Computed values

compound & symmetry & system & theory & remark & result \\
\hline
Mg$_2$ZnO$_3$ & P-3m1 & (0001)-plane biaxial strain: +2.4% & PBEsol & - & volume 9.8 Å³ per atom \\
CsRu$_2$O$_6$ & Fd-3m & - & TPSS & doubtful: it includes the strain energy of another functional's geometry & heat of formation -1.05 eV atom⁻¹ \\